Calculated properties

Calculations on an oxygen interstitial in rhombohedral IrY₃O₆ (R3̄, rhombohedral) with DD-RSH-CAM (remark: further charges may be stable) yield a (0/-) acceptor level above the valence band of 1.54 eV, a (0/-) acceptor level below the conduction band of 3.74 eV, a (-/2-) double acceptor level above the valence band of 1.68 eV and a (-/2-) double acceptor level below the conduction band of 3.60 eV.

Calculations on cubic ZnCu₂O₄(311) (Fd3̄m, cubic) (terminated by 2 O (out of 3 O), with O beneath, from the bulk band edges) with r2SCAN yield a conduction band minimum below the vacuum level of 6.02 eV.

With r2SCAN, we obtain for Ba and Li on each other's sites in LiBaF3 (Pm-3m) (charge: 0) (remark: ends as another defect, in which an exchanged atom lies far from the site that it was given) an E_f (close antisite pair) of 6.40 eV.

With r2SCAN, we obtain for rhombohedral Rh₄FeGe₂(0001) (R3̄m, rhombohedral) (Rh-terminated, with Ge beneath) an E_surf of 1.53 J m⁻².

With HSE06, we obtain for fergusonite terbium niobate(010) (terminated by 2 O, with Tb beneath, from the bulk band edges) (remark: 4f levels left out) a conduction band minimum below the vacuum level of 3.15 eV.

With r²SCAN with HSE06 band edges, we obtain for a hafnium interstitial in triclinic ordered Hf₀.₂₅Ti₀.₇₅O₂ (P1̄, triclinic) (remark: further charges may be stable) a number of unpaired spins in charge state +4 of 0.00, a number of unpaired spins in charge state +3 of 1 and a number of unpaired spins in charge state +2 of 0.00.

With HSE06, we obtain for the (111) surface of NiGaCr4Se8 (F-43m) (ending in half a plane of Cr over Ni, from the bulk band edges) an ionization potential of 5.53 eV.

With r2SCAN, we obtain for the (310) surface of RbMg4Mn6O15 (Im-3m) (ending in Mn (out of Mn2O2) over 2 O, O, RbMg2O, O, 2 O, Mn2O2 and O) a work function φ of 4.34 eV.